Simulation summary

[ωB97X-D3(BJ)] gaseous SiBr3⁻, singlet, anion of: tribromosilyl radical: zero point energy (ZPE) = 0.083 eV